Crystal	Symmetry	Method	Bulk elastic modulus [GPa]
F7In3Se	P3m1, trigonal	LDA	21
S3Se3Sn2Ta	P3m1, trigonal	rVV10	38
Au3Ga6Sr2	P-62m, hexagonal	PBEsol	68
Al2Mg2Zn3	C2/m, monoclinic	PBEsol	66
Ge4NiPd3	Cc, monoclinic	MACE-MPA-0 (machine-learned potential)	116
AgAlSTe	Cc	WC	59
ScAgGa	P-62m	PBEsol	98
S2SbSc4	Cmcm, orthorhombic	PET-MAD-S 1.6 (machine-learned potential)	85
Hf2ZrNi4Ge2Si2	Imm2	r²SCAN	177
V6CoRh	Pm-3	r²SCAN	230
Rb4HfTe4	I-42m	PBEsol	14
Al4GeSnTe2	I-4, tetragonal	MACE-MPA-0 (machine-learned potential)	48
Br5InK4	I4/m, tetragonal	PBEsol	17
CHf3N4Zr2	I4mm, tetragonal	PET-OMat-S (machine-learned potential)	240
HfSnZr	P-62m, hexagonal	PET-OMat-S (machine-learned potential)	111
CaIn4O9Sr2	R32, rhombohedral	SevenNet-0+D3(BJ) (machine-learned potential)	123